Y3C2 (space group P-3m1) by optB86b-vdW -> energy of formation -0.38 eV/atom
GaSbO4 (space group I4_1md) by r²SCAN -> energy of formation -1.78 eV/atom
Hf2TiN3 (space group P6_3/mmc) by r²SCAN -> energy of formation -1.84 eV/atom
ZnGaAlO4 (space group Imma) by r²SCAN -> energy of formation -2.45 eV/atom
YCu4Al2 (space group I4/mmm) by r²SCAN -> energy of formation -0.37 eV/atom
tetrarooseveltite (BiAsO4) by r²SCAN -> energy of formation -1.43 eV/atom; vs lab value: BiAsO4 (phase not stated): formation enthalpy = -795.21 kJ/mol (298.15 K)
ThCo2Sn2 (space group P4/nmm) by r²SCAN -> energy of formation -0.26 eV/atom
Rb2KMg3H9 (space group R-3m) by r²SCAN -> energy of formation -0.33 eV/atom
SrAuO2 (space group C2/m) by r²SCAN -> energy of formation -1.69 eV/atom
BeB2C2 (space group Pmmn) by r²SCAN -> energy of formation -0.15 eV/atom
CaCu3Ge4O12 (space group Im-3) by r2SCAN+U+rVV10 -> energy of formation -1.77 eV/atom
bcc SF6 by r2SCAN+rVV10 -> energy of formation -1.95 eV/atom